Simulation summary

crystal & system & functional & remark & change in specific resistance relative to the clean grain boundary [fΩ m²] & area-normalized resistance [fΩ m²] & R̄ [%] & Landauer conductance per unit area [×10¹⁵ S/m²] \\
\hline
P at the Σ5 (310)[001] symmetric tilt grain boundary in bcc W & interstitial, 6.3 solute atoms per nm² & PBEsol + SOC + Landauer transport & the same calculation in r2SCAN missed its lab check on pure metals' clean boundaries; the solute changed the boundary's structure; may not be converged & 0.49 & 1.73 & 58.2 & 0.3368 \\
Ru at the Σ3 (111)[1-10] symmetric tilt grain boundary (coherent twin) in fcc Ir & substituting for Ir, 1.3 solute atoms per nm² & PBEsol + SOC + Landauer transport & the same calculation in r2SCAN missed its lab check on pure metals' clean boundaries; the solute hardly binds there; the solute's site lies off the boundary plane; may not be converged & 0.006 & 0.143 & 20.6 & 1.439 \\
Sn substituting for Ni at the Σ3 (111)[1-10] symmetric tilt grain boundary in CsCl-type NiAl & 1.76 solute atoms per nm² & r2SCAN + Landauer transport & this method missed its lab check on pure metals' clean boundaries; may not be converged & 0.129 & 0.828 & 47.2 & 0.5703 \\
Ni solute at the fcc Rh Σ5 (001) twist boundary & substituting for Rh, 2.77 solute atoms per nm² & PBEsol + Landauer transport & the same calculation in r2SCAN missed its lab check on pure metals' clean boundaries; what a magnetic solute adds depends strongly on the functional; the functionals differ on the solute's moment; may not be converged; its magnetic state is unsure & 0.041 & 0.463 & 52.2 & 1.129 \\
Ti on the Si site at the (101) twin boundary in MnP-type NiSi & 1.98 solute atoms per nm² & PBEsol + Landauer transport & the same calculation in r2SCAN missed its lab check on pure metals' clean boundaries; a lower structure may exist; may not be converged & 0.46 & 2.07 & 56.7 & 0.2739 \\